Simulation summary

Formula & Space group & Case & Method & Remark & Result \\
\hline
diffusion of subsurface N toward the Ru(10$\bar{1}$1) surface & - & the most weakly bound atom of an adsorbed layer of 4.5 N atoms/nm² (3 per cell), with the others left on the surface, from its most stable site 2.15 to 4.3 Å deep to that up to 2.15 Å deep & RPBE on rescaled rev-vdW-DF2 geometries & not checked against measurements; not the effective barrier, as the route passes a lower minimum that would trap the atom & energy of the saddle point relative to the starting site (without zero-point energy) 1.11 eV \\
wurtzite gallium(III) nitride & - & B$_{\mathrm{Ga}}$-Cd$_{\mathrm{Ga}}$ associate, charge 0, spin 1/2, about C1 symmetry, nucleus: N with 1 B at 1.65 Å and 3 Ga at 2.00 to 2.01 Å, 2.51 Å from the atom with the most spin & HSE & - & net p spin on the atom (in its PAW sphere) 0.062 electrons \\
Nb & Im-3m & B migration by the interstitial mechanism, at the highest saddle for diffusion in three dimensions, B next to 4 Nb & r²SCAN & rough, from a coarse k-mesh & relaxation volume 11.2 Å³ \\
scission of surface-bound CCCHCHCC into surface-bound CCHCHCC and a carbon adatom on Ir(100) & - & - & harmonic transition-state theory on r²SCAN+rVV10//rev-vdW-DF2 & the same calculation in rev-vdW-DF2 missed its lab check on barriers & log10 of the forward rate constant in s⁻¹ (200 °C) -1.7; log10 of the forward rate constant in s⁻¹ (300 °C) 0.9; log10 of the forward rate constant in s⁻¹ (400 °C) 2.8; log10 of the backward rate constant in s⁻¹ (300 °C, per site at unit coverages) -0.3 \\
the gas-phase ligand exchange VOCl3 + SiH2I2 → VOCl2I + SiH2ClI & - & - & ωB97X-D3(BJ) & - & V-I distance (new bond in the first product) 2.47 Å; V-I Mayer bond order (new bond in the first product) 1.25; Hirshfeld charge on the V in the first product 0.39 e; Si-Cl distance (new bond in the second product) 2.04 Å; Si-Cl Mayer bond order (new bond in the second product) 1.18; Hirshfeld charge on the Si in the second product 0.30 e \\
HfSiO$_{4}$ (amorphous) & - & reaction Si-O + NH3 → Si-NH2 + H-O of one molecule with one Si-O bond, at one 1.59 Å bond picked as typical, with the attacked Si bonded to 4 O, and the leaving O to 1 Si and 1 Hf at an angle of 157° to the bond & r²SCAN+rVV10 & not checked against measurements; a learned potential made the glass; other bonds change too; the search is unsure in glasses with a metal & energy of the molecule beside the bond before it reacts (relative to the free gas and the empty glass) -1.77 eV \\
corundum (aluminium oxide) & - & point defect Ir$_{\mathrm{Al}}$, charge -3, spin 1/2, about C1 symmetry, nucleus: Al with 6 O at 1.89 to 2.08 Å, 2.56 Å from the atom with the most spin & HSE & this charge is never the stable one; the isotropic part lacks core polarization & isotropic ²⁷Al hyperfine coupling a 27.8 MHz; axial ²⁷Al hyperfine coupling b (A∥ = a + 2b) 4.34 MHz \\
indium gallium oxide (amorphous, 1 In per 1 Ga) & - & O atom (bonded to 2 In and 1 Ga; 3.03 Å from the defect) at interstitial H (charge -1; as H on metal; nearest metals In at 1.8 Å, In at 2.1 Å, In at 3.1 Å, Ga at 3.3 Å and Ga at 3.3 Å) & r²SCAN & such values missed their lab check; a learned potential made the glass; usually not the lowest form at this charge; includes a lasting rearrangement of the glass & quadrupole coupling C_Q of ¹⁷O 4.96 MHz; field-gradient asymmetry η 0.40 \\
Al2SiO5 on GaN(0001) & - & Ga atom (bonded to 3 N at 1.98 to 2.00 Å; 0.0 Å from the defect's centre; 0.8 Å into the GaN from the interface at the Ga face (0001) of GaN) at a Ga dangling bond (backed by three N) (charge 0; spin moment 1 μB; 0.8 Å into the GaN from the interface at the Ga face (0001) of GaN) in a stack & PBEsol ΔSCF on HSE06 geometries & atoms' shifts narrowly missed their lab check; one small model of the interface; the mean of any spin-split line & core-level Ga 2p binding-energy shift (relative to the mean line inside the GaN without the defect) -0.19 eV \\
gallium zinc oxide (amorphous, 1 Ga per 5 Zn) & - & Zn atom (bonded to 4 O at 1.93 to 2.10 Å), defect-free, quenched sample 4 & r²SCAN & such values missed their lab check; a learned potential made the glass & quadrupole coupling C_Q of ⁶⁷Zn 11.5 MHz; field-gradient asymmetry η 0.81 \\
the gas-phase protolysis Al(CH3)ClI + HI → AlClI2 + CH4 & - & - & transition-state theory with Eckart tunneling on PBE0-D3(BJ)//ωB97X-D3(BJ) & the same calculation in ωB97M-V missed its lab check on rates & log10 of the rate constant in cm³ molecule⁻¹ s⁻¹ (100 °C, high-pressure limit) -15.2; log10 of the rate constant in cm³ molecule⁻¹ s⁻¹ (200 °C, high-pressure limit) -15.0; log10 of the rate constant in cm³ molecule⁻¹ s⁻¹ (300 °C, high-pressure limit) -14.8; log10 of the rate constant in cm³ molecule⁻¹ s⁻¹ (400 °C, high-pressure limit) -14.6 \\
an O vacancy near the interface of amorphous La2O3 on amorphous HfO2 & - & 1.2 Å into the amorphous La2O3 from interface 1, at a site bonded to 1 Hf + 3 La & r²SCAN & one site in one model; includes a wider rearrangement of the stack; not converged with the cell's size; a lower structure may be missing; the same calculation in HSE06 missed its lab check & transition level above valence band of amorphous La2O3 (+2/+1) 2.66 eV \\
gas-phase oxidative addition Ir(EtCp)(CO) + SiH4 → IrH(EtCp)(SiH3)(CO) & - & - & ωB97M-V//ωB97X-D3(BJ) & this method missed its lab check on transition metals' reaction enthalpies; strong spin-orbit coupling is left out & reaction enthalpy at 298 K -295.7 kJ/mol; Gibbs energy of reaction at 100 °C and 1 bar -232.2 kJ/mol; Gibbs energy of reaction at 200 °C and 1 bar -215.3 kJ/mol; Gibbs energy of reaction at 300 °C and 1 bar -198.5 kJ/mol; Gibbs energy of reaction at 400 °C and 1 bar -181.9 kJ/mol \\
HfZrO$_{4}$ (HZO) & Pc & Al$_{\mathrm{Zr}}$-C$_{\mathrm{O}}$ associate, polar orthorhombic phase, Hf and Zr in alternate (001) planes, charge 0, spin 1/2, on the O site with 1 Hf and 2 Zr at a mean 2.11 Å, about C1 symmetry, nucleus: O with 1 Zr at 2.03 Å and 2 Hf at 2.04 to 2.12 Å, 3.07 Å from the atom with the most spin & r²SCAN on HSE06 geometries & the sign means little, as η is near 1 & quadrupole coupling eQVzz/h of ¹⁷O -0.68 MHz \\
wurtzite AlN with Mg on 25% of the cation sites and Sn on 25% of the cation sites & - & stress-free, one quasi-random Al24Mg12Sn12N48 cell, uniform polarization reversal through the layered hexagonal structure & r²SCAN+rVV10 & this method missed its lab check; real films switch at far lower fields & intrinsic coercive field from the path's steepest slope (forward) 24.2 MV/cm; intrinsic coercive field from the path's steepest slope (backward) 23.3 MV/cm \\
bixbyite indium sesquioxide & - & Ge$_{\mathrm{In}}$-Zn$_{\mathrm{In}}$ associate, charge +1, spin 1/2, on the In site with 6 O at a mean 2.18 Å and the In site with 6 O at a mean 2.19 Å, about C1 symmetry, nucleus: In with 6 O at 2.11 to 2.43 Å, 2.43 Å from the atom with the most spin & HSE & a lower, rearranged state exists; the isotropic part lacks core polarization & principal ¹¹⁵In hyperfine value (smallest in size) -207 MHz; principal ¹¹⁵In hyperfine value (middle in size) -214 MHz; principal ¹¹⁵In hyperfine value (largest in size) -215 MHz \\
Ni2Al3 & P-3m1 & interstitial I, I takes a site of Al and pushes that atom out, under 1 bar each of HI and H2, if no compound forms & r²SCAN+rVV10 on rescaled r²SCAN geometries & not checked against measurements; the lowest interstitial has a host atom off its site, which may take a high barrier to reach; in the undisturbed crystal it would dissolve less, bind to vacancies much more strongly and perhaps move faster & log10 of the solubility in I atoms per host atom (100 °C) -62.3; log10 of the solubility in I atoms per host atom (400 °C) -36.7; log10 of the solubility in I atoms per host atom (800 °C) -24.7 \\
Mg substituting for one Ti atom at a depth of 1.1 Å in Si/Ti-terminated Ti$_{5}$Si$_{3}$(0001) & - & - & r²SCAN+rVV10 on rescaled rev-vdW-DF2 geometries & the same calculation in rev-vdW-DF2 missed its lab check on pure metals; the slab may have a lower magnetic state & substitution energy (Mg taken from solid Mg, Ti returned to solid Ti) 1.66 eV; segregation energy (from the like site 3.8 Å deep, negative if this site is favored) -0.02 eV \\
vacancy of In beside an adatom of H in free-standing monolayer InSe & - & - & HSE & one charge is never the lowest in HSE06 (negative U); such values missed their lab check & transition level above valence band (+1/0) 0.09 eV; transition level below conduction band (+1/0) 2.18 eV; transition level relative to the vacuum level (+1/0) -6.35 eV \\
luzonite Ga$_{3}$AlAs$_{4}$ & P$\bar{4}$3m & point defect F$_{\mathrm{i}}$, an ordered alloy, with the pure elements as reservoirs & rev-vdW-DF2 with HSE06 band edges & a lower state may be missing; not checked against measurements & formation energy with Fermi level in mid gap -2.76 eV; most stable charge with Fermi level in mid gap -1 e \\
bare Cu(111) & - & one impact of a neutral 25 eV Ne atom, incident along the normal, on a line that passes 0.71 Å from Cu at the top and 1.90 Å from Cu at the top, slab at 0 K & r²SCAN molecular dynamics & the pseudopotentials make the closest collision's repulsion too low; one trajectory, not a mean & greatest depth of the Ne (below the host's highest atom, negative above it) -0.65 Å; closest approach of the projectile to any Cu atom 1.23 Å; greatest recoil energy of any of the slab's Cu atoms 9.31 eV \\
alpha-quartz SiO2 & P3221 & vacancy of Si next to interstitial H, net spin 1 μB at charge 0 and 0 μB at charge -1, in a metastable form at charge -1 & HSE & such values missed their lab check & emission width at 0 K (electron capture at charge 0) 0.56 eV; emission width at 0 K (hole capture at charge -1) 0.71 eV \\
a-InGaZnO$_{4}$ (6.9 OH/nm²) & - & surface Ga atom (bonded to 3 O, and to N of the adsorbate; 1.1 Å below the adsorbate-free surface's top heavy atom) beside intact adsorbed SiH2(NEt2)2, coverage 0.43 per nm² & HSE06 ΔSCF on r²SCAN+rVV10 geometries & its lab check passed, but had no case like this; one small patch, and a learned potential made the glass; the surface is metastable, as it has a lower form; at best metastable, as a reacted form is lower; a bond of the surface opens & core-level Ga 2p3/2 binding-energy shift (relative to the substrate's own line) 0.49 eV \\
diamond (carbon) & - & point defect Ni$_{\mathrm{C}}$, charge -2, spin 1, about C3v symmetry, nucleus: C with 4 C at 1.54 to 1.55 Å, 2.96 Å from the atom with the most spin, mean of 3 alike & HSE & - & principal ¹³C hyperfine value (smallest in size) 2.50 MHz; principal ¹³C hyperfine value (middle in size) 3.32 MHz; principal ¹³C hyperfine value (largest in size) 4.40 MHz; core-polarization part of the isotropic ¹³C hyperfine coupling -0.56 MHz \\